First-principles data

Task: estimate the r²SCAN molecular dynamics result for one impact of a neutral 50 eV Ar atom on α-cristobalite SiO2(101) with 4.9 single silanols per nm² (incident along the normal, on a line that passes 0.60 Å from H 0.1 Å above the top and 1.31 Å from O 0.3 Å below the top, slab at 0 K, depths below the host's highest atom, negative above it) (remark: the total energy wasn't well conserved; one trajectory, not a mean).
Answer: kinetic energy of the projectile (at 0.8 fs) 50.02 eV, kinetic energy of the projectile (at 5 fs) 49.94 eV, kinetic energy of the projectile (at 9.2 fs) 48.99 eV, kinetic energy of the projectile (at 13.4 fs) 44.05 eV, kinetic energy of the projectile (at 18.4 fs) 35.45 eV and kinetic energy of the projectile (at 23.6 fs) 31.75 eV

Q: What does r²SCAN molecular dynamics give for the recoil ejection of H from the surface of initially bare amorphous HfO2, then with 10.0 HF per nm² added (kick along the outward normal to the H atom, which has 1 H-F bond to the surface and lies 2.12 Å below the highest atom, 1.19 nm² cell at 0 K, one trajectory after a recoil of 7.709 eV) (remark: a learned potential made the glass)?
A: The magnetic moment within the H's atomic spheres (at 1.42 fs) is 0.00 μB, the magnetic moment within the H's atomic spheres (at 2.96 fs) is 0.00 μB, the magnetic moment within the H's atomic spheres (at 4.82 fs) is 0.00 μB, the magnetic moment within the H's atomic spheres (at 7.19 fs) is 0.22 μB, the magnetic moment within the H's atomic spheres (at 11.53 fs) is 0.32 μB and the magnetic moment within the H's atomic spheres (at 18.55 fs) is 0.37 μB.